{"compound": "W substituting for one Ta atom at a depth of 1.2 Å in Si-terminated TaSi₂(101̄2)", "method": "rev-vdW-DF2", "distance from W to the nearest Ta [Å]": 3.07}